TiTaSiGe in Pmmm, no. 47, (001) biaxial strain, ε = -1%; TPSS; mean density of states in a window of roughly ±0.2 eV centred on EF: 0.464 states/eV per atom
MnFePt3Ni3 in P-4m2, no. 115, same cell size and shape as MnFeCo3Ni3; WC; mean density of states in a window of roughly ±0.2 eV centred on EF: 1.200 states/eV per atom; electron spin polarization in an energy window around EF: 1.12 %; maximum spin magnetic moment on a single atom: 2.571 Bohr magnetons
Sr2TiNbO6 in P4/mmm, no. 123, ε_biax = -3% in the (001) plane, all other strains zero; GGA-PBE (remark: doubtful: the k-mesh, or the interpolation on it, may be too coarse); mean density of states in a window of roughly ±0.2 eV centred on EF: 0.185 states/eV per atom
CoPtGe2 in P2_1, no. 4; r²SCAN; mean density of states in a window of roughly ±0.2 eV centred on EF: 0.415 states/eV per atom
AgGaSeTe in Cm, no. 8; LDA; mean density of states in a window of roughly ±0.2 eV centred on EF: 0.403 states/eV per atom; average Fermi velocity: 6.911 10⁵ m/s
MnS in P6_3/mmc, no. 194, external pressure of 7.5 GPa; GGA-PBEsol; mean density of states in a window of roughly ±0.2 eV centred on EF: 0.424 states/eV per atom; maximum spin magnetic moment on a single atom: 2.297 Bohr magnetons; vs measured: MnS (α, Fm-3m) at ambient pressure: ordered moment 5 μB (for Mn, 4.2 K)
AuIn3 in I4/mmm; PW91; mean density of states in a window of roughly ±0.2 eV centred on EF: 0.446 states/eV per atom; average Fermi velocity: 12.83 10⁵ m/s
MnNiAs2 in P-3m1; GGA-PBE (remark: not the ground state); mean density of states in a window of roughly ±0.2 eV centred on EF: 0.582 states/eV per atom; average Fermi velocity: 4.757 10⁵ m/s; electron spin polarization in an energy window around EF: -22.54 %; maximum spin magnetic moment on a single atom: 2.558 Bohr magnetons